Calculated properties

r²SCAN run on Na2Sn(PO4)2 [P-3] finished: bulk modulus = 64 GPa
r²SCAN run on AlZr3N2 [P6_3/mmc] finished: bulk modulus = 177 GPa
PBEsol run on LiSr4B3N6 [Im-3m] finished: bulk modulus = 80 GPa
r²SCAN+rVV10 run on Tl15Sr16AuBr32Cl16 [Cm] finished: bulk modulus = 23 GPa
r²SCAN run on HfTa2Ir2CuInSn2 [Imm2] finished: bulk modulus = 161 GPa
r²SCAN+U+rVV10 run on Cu2Si2O5 [P2/c] finished: bulk modulus = 42 GPa
r²SCAN run on CsScIr5Ge2 [P4/mmm] finished: bulk modulus = 76 GPa
r²SCAN run on K4Ba(CN2)2S [I4/mmm] finished: bulk modulus = 44 GPa
r²SCAN run on thortveitite (scandium disilicate) [C2/m] finished: bulk modulus = 173 GPa
r²SCAN+rVV10 run on In2Ga3AlAs6 [P2_1] finished: bulk modulus = 70 GPa
r²SCAN run on Ti9O2N4 [P-3c1] finished: bulk modulus = 231 GPa
r²SCAN run on K4Hf3Ti9N16 [Pm] finished: bulk modulus = 170 GPa
r²SCAN+rVV10 run on CsTaWN4 [P-3m1] finished: bulk modulus = 51 GPa
r²SCAN+U run on MnAs2O6 [P-31m] finished: bulk modulus = 153 GPa
r²SCAN run on TaPtAl [P6_3/mmc] finished: bulk modulus = 213 GPa
r²SCAN+rVV10 run on Ba3H2Si2O6 [Pmn2_1] finished: bulk modulus = 30 GPa
r²SCAN+rVV10 run on CsBH4 (caesium borohydride) [F-43m] finished: bulk modulus = 14 GPa
r²SCAN run on Co3Ni [Pmma] finished: bulk modulus = 226 GPa
r²SCAN run on MgPdTeO6 [P-31c] finished: bulk modulus = 132 GPa
r²SCAN+D4 run on KLa3NiPtTe3 [R-3m] finished: bulk modulus = 47 GPa
r²SCAN run on Ag2In8Sb4As3Te3 [C2] finished: bulk modulus = 46 GPa
r²SCAN+U run on MnAs2O4 [P4_2/mbc] finished: bulk modulus = 56 GPa
r²SCAN run on CaPoO3 [R-3] finished: bulk modulus = 66 GPa
r²SCAN+U run on pyrochlore Pt2In2O7 finished: bulk modulus = 222 GPa